Computed values

Mn diffusion along the Σ11 symmetric tilt grain boundary of fcc Rh with boundary plane (113) and tilt axis [1$\bar{1}$0]; RPBE (remark: the same calculation in r2SCAN missed its lab check); migration energy of the substitutional manganese–rhodium vacancy complex along [1$\bar{1}$0] 0.81 eV; migration energy of the substitutional manganese–rhodium vacancy complex along [33$\bar{2}$] 1.58 eV; manganese interstitial or interstitialcy migration barrier in the [1$\bar{1}$0] direction 1.75 eV; manganese interstitial or interstitialcy migration barrier in the [33$\bar{2}$] direction 1.75 eV